Simulation summary

LDA gives C7H7FN2S (P-1) (at p = 2 GPa) a harmonic mean of the directional hole effective masses of 3.321 m_0.

r2SCAN+D3(BJ) predicts that K6H2ClF3 (Cm) (remark: doubtful) has a harmonic mean of the directional hole effective masses of 6.816 m_0.